Computed values

crystal & system & functional & remark & result \\
\hline
amorphous Al2O3 with 7.2 OH per nm² & reaction O-H* + MoO2Cl2 → O-MoO2Cl* + HCl at a full inhibitor layer of acetic acid (bound by AcOH + OH* → C2H3O2* + H2O; 5.4 per nm²), 1.11 nm² cell, gas at 10 Pa & transition-state theory on rev-vdW-DF2//r2SCAN+rVV10 & not checked against measurements; one patch of a glass that a learned potential made; the reference layer relaxed to a lower form; the slab has a lower form; with estimated vibrations & E$_a$ for desorption of the gaseous product (Arrhenius, 400 °C) 0.37 eV \\
OH-terminated amorphous HfO$_2$ (6.7 OH nm⁻²) & reaction OH* + pyrrole → NC4H4* + H2O, supercell area 1.19 nm², p$_{gas}$ = 10 Pa & transition-state theory on ωB97M-V//r2SCAN+rVV10 & not checked against measurements; one patch of a glass that a learned potential made & E$_a$ for desorption of the gaseous product (Arrhenius, 250 °C) 0.98 eV; log10 k in s⁻¹ for the product desorption step at 250 °C 6.7 \\
OH-terminated amorphous SiO$_2$ (4.1 OH nm⁻²) & reaction O-H* + MoO2Br2 → O-MoO2Br* + HBr, supercell area 1.45 nm², p$_{gas}$ = 10 Pa & transition-state theory on optB88-vdW//r2SCAN+rVV10 & not checked against measurements; one patch of a glass that a learned potential made; the slab has a lower form & E$_a$ for desorption of the gaseous product (Arrhenius, 250 °C) 0.31 eV; log10 k in s⁻¹ for the product desorption step at 250 °C 11.9 \\
amorphous Si$_3$N$_4$ film surface with NH$_2$ and NH site densities of 4.3 and 4.3 nm⁻², respectively & reaction N-H* + HfCpCl3 → N-Hf(C5H5)Cl2* + HCl (HfCpCl3 = trichloro(cyclopentadienyl)hafnium), supercell area 1.16 nm², p$_{gas}$ = 10 Pa & transition-state theory on r2SCAN+rVV10 & not checked against measurements; its edge-sharing tetrahedra may be unusually reactive; one patch of a glass that a learned potential made; the adsorbed by-product has given its proton to another atom; the slab has a lower form & E$_a$ for desorption of the gaseous product (Arrhenius, 250 °C) 0.53 eV; log10 of the prefactor of desorption of the gaseous product in s⁻¹ at 250 °C 16.6; log10 k in s⁻¹ for the product desorption step at 250 °C 11.5 \\